Simulation summary

4H hexagonal Ag was studied in r²SCAN, where its compression modulus equals 104 GPa. Experimentally, Ag (fcc, Fm-3m) has a bulk modulus of 102 GPa (298 K, from elastic constants).
CdHgZnTe3 (space group Cm) was studied in PET-OMAD-S (machine-learned potential), where its compression modulus equals 43 GPa.
FeAuNi2 (space group Pmma) was studied in EAM (force field), where its compression modulus equals 130 GPa.
PdPt3 (space group Pm-3m) was studied in GGA-PBEsol, where its compression modulus equals 269 GPa.